Cu2FeGeSe4 in I-42m, element: Fe
functional: r²SCAN
range of the isomer shifts of ⁵⁷Fe's sites: 0.00 mm/s
quadrupole splitting of ⁵⁷Fe: 1.87 mm/s

FeCo3B4 in Pm, element: Fe
functional: r²SCAN
range of the isomer shifts of ⁵⁷Fe's sites: 0.00 mm/s
quadrupole splitting of ⁵⁷Fe: 0.68 mm/s

ZrFe2Si2 in I4/mmm, element: Fe
functional: r²SCAN
range of the isomer shifts of ⁵⁷Fe's sites: 0.00 mm/s
quadrupole splitting of ⁵⁷Fe: 0.25 mm/s